DFT results

At the DFT (r2SCAN) level, BiSc<sub>3</sub>Te<sub>2</sub> (I4/mmm) shows a D(E) averaged from about 0.2 eV below to about 0.2 eV above E<sub>F</sub> of 0.639 states/eV per atom. At the hybrid DFT (HSE06) level, the (110) surface of Ta2Ir2AlSb (I-42d) (6.4 Å film) shows a theoretical E<sub>g</sub> of 0.00 eV. At the optB88-vdW level, MoV<sub>2</sub>Nb (110) (P4/mmm) (8.7 Å film) shows a D(E) averaged from about 0.2 eV below to about 0.2 eV above E<sub>F</sub> of 1.199 states/eV per atom. According to hybrid DFT (HSE06), the (100) face of dittmarite-type H2KNiO5P (slab thickness = 8.3 Å) has a theoretical E<sub>g</sub> of 4.36 eV. According to hybrid DFT (HSE06), AlBiO<sub>3</sub> (001) (Pcca) (19.6 Å film) has a theoretical lowest direct bandgap of 3.365 eV. According to SevenNet-l3i5 (machine-learned potential), MgPdF4 (Cmmm) (remark: doubtful: it relaxed to a cell whose proportions differ from the given one's by over 8%) has a formation energy per atom of -2.31 eV/atom. According to DFT (r2SCAN), a neutral C vacancy in TiHfCN (P4/mmm) (32-atom cell, from the pure elements) has an E<sub>form</sub> of 1.13 eV. At the DFT-LDA level, a neutral cobalt-site vacancy in CoS<sub>2</sub> (cobalt disulphide) (Pa-3) (24-atom cell, Co-rich) (remark: doubtful: it includes the strain energy of another functional's geometry) shows an E<sub>form</sub> of 1.34 eV. At the DFT (r2SCAN) level, Sc4As2SeS (P2/m) shows a D(E) averaged from about 0.4 eV below to about 0.4 eV above E<sub>F</sub> of 0.398 states/eV per atom. At the DFT (PBEsol) level, Al<sub>5</sub>Ni<sub>4</sub>Ru (P4/mmm) shows a D(E) averaged from about 0.2 eV below to about 0.2 eV above E<sub>F</sub> of 0.464 states/eV per atom. At the hybrid DFT (HSE06) level, MnMgRb<sub>2</sub>F<sub>6</sub> (P4/mmm) (remark: not the ground state) shows a theoretical largest energy gap near the Fermi level of 5.107 eV, a theoretical electronic gap between occupied and empty levels of 5.107 eV and a maximum spin magnetic moment on a single atom of 4.434 Bohr magnetons. At the HISS level, a (100)-oriented surface of NaFeF<sub>3</sub> (sodium iron trifluoride) (Pnma) (8.5 Å film) shows a net spin moment of 0.80 μ_B/atom.